When Al3CuIn3Ge2 (space group P-62m) is calculated with r2SCAN+rVV10, the DOS near EF (about ±0.2 eV) is 0.407 states/eV per atom.

When chalcopyrite silver indium telluride (P = 2 GPa) is calculated with HSE06, the ΔV/V0 is -4.448 %.

We ran HSE06 on WMo3Te2S2Se4 (space group Pm) and found that its theoretical smallest direct gap is 0.837 eV.

We ran PBEsol on NbTi3C2N2 (space group R-3m) (P = 6 GPa) and found that its mean atomic volume is 9.7 Å^3/atom.

We ran r2SCAN+SOC on Sn2Pd7InAu2 (space group Cm) (P = 20 GPa) and found that its DOS near EF (about ±0.4 eV) is 0.355 states/eV per atom.

We ran WC on cubic scandium dodecaboride (P = 4.5 GPa) and found that its DOS near EF (about ±0.4 eV) is 0.079 states/eV per atom.

We ran AM05 on ZrHf5C2P2 (space group Amm2) and found that its DOS near EF (about ±0.2 eV) is 0.351 states/eV per atom.

We ran PBEsol+SOC on Li2MoF6 (lithium hexafluoromolybdate(IV)) (space group P312) (-0.5% isotropic strain within the (0001) plane) and found that its DOS near EF (about ±0.2 eV) is 0.830 states/eV per atom, its maximum local spin moment is 1.673 μ_B and its maximum absolute local orbital moment is 0.257 μ_B.

We ran HSE06 on Ta6InSn (space group Pm-3) and found that its DOS near EF (about ±0.2 eV) is 0.939 states/eV per atom.

When MoPt12 (space group Im-3) is calculated with EAM (force field), the longitudinal sound speed in the polycrystalline material is 3.855 km s⁻¹, the transverse sound velocity vt of the polycrystalline aggregate is 1.586 km s⁻¹ and the Debye temperature derived from elastic moduli is 212.1 K.

When OsBeSi (space group I4mm) is calculated with SevenNet-l3i5+D3(BJ) (machine-learned potential), the compression modulus is 291 GPa.

When Pb3MgS2SeTe (space group I4mm) (uniaxial ε_[110] = +1.6%, ε⊥ = 0) is calculated with MS1, the strong-absorption onset (α = 10 μm⁻¹) is 1.627 eV, the reflectance at 589 nm is 46.21 %, the n at 589 nm is 4.649, the extinction coefficient k at 589 nm is 1.632, the n at 193 nm is 1.234 and the extinction coefficient k at 193 nm is 1.818.